Calculated properties

## Bi2Te2S (R3m), sheet, 1 layer
PBEsol results
conduction-band effective mass: 0.10 m_0